GGA-PBE run on Ta2O2F3 (C2/c), neutral Ta vacancy, 28-atom cell (remark: doubtful) finished: density of states within about 0.4 eV of the Fermi energy = 0.314 states/eV per atom
GGA-PBE run on Pb4TeSe3 (No. 160) finished: ΔEf = -0.50 eV per atom
SevenNet-l3i5 (machine-learned potential) run on BaFe2PAs (No. 107) finished: elastic stiffness constant C44 = 35.37 GPa, VRH Poisson's ratio = 0.289, polycrystalline P-wave velocity = 4.466 km/s, speed of sound (shear waves, polycrystal) = 2.433 km/s, Debye temperature ΘD from the average sound velocity = 302.3 K
GGA-PBEsol run on In4P2AsSb (010) surface (No. 8), t_film = 4.3 Å finished: conduction band minimum below the vacuum level = 3.62 eV
r²SCAN run on B3 AlP (110) surface, t_film = 11.6 Å finished: γ_surf = 1.04 J/m^2
GGA-PBEsol run on AgCu4Al5 (Cm) finished: unit-cell parameter a = 12.19 angstrom, cell parameter along the b axis = 4.098 angstrom, unit-cell edge length c = 6.951 angstrom, theoretical density = 5.768 g/cm3, mean nearest-neighbour (NN) spacing = 2.470 angstrom, conventional unit-cell parameter β = 124.5 degrees
MACE-MPA-0 (machine-learned potential) run on Mn3Au3Sn2 (Amm2) finished: modulus of rigidity (Hill average) = 13.94 GPa, E_VRH = 39.32 GPa, maximum zone-centre vibrational frequency of the computational cell = 171.1 cm⁻¹, VRH Poisson's ratio = 0.411, polycrystalline P-wave velocity = 2.839 km/s, speed of sound (shear waves, polycrystal) = 1.105 km/s
MEAM (force field) run on hexagonal close-packed Zr (10-10) surface, t_film = 8.3 Å finished: γ_surf = 2.89 J/m^2 [experimental value: Zr (α (hcp), P63/mmc): mean surface energy 1.9 J/m²]
GGA-PBEsol run on Mg2CdSe2S (No. 36) finished: hole effective mass mh* harmonically averaged over directions = 0.471 m_0, mixing enthalpy with respect to Cmc21 Cd3Se2S and Cmc21 Mg3Se2S = 8.254 meV per atom
MACE-MPA-0 (machine-learned potential) run on In2GaTe3 (100) surface (No. 71), t_film = 4.3 Å finished: γ_surf = 0.17 J/m^2
r2SCAN+rVV10 run on ZrSSe (No. 160), 2D sheet, thickness 1 layer (remark: doubtful) finished: ionization potential (IP) = 6.79 eV
r²SCAN run on PtPdSe2TeS, 2D sheet (remark: doubtful) finished: ionization potential (IP) = 5.45 eV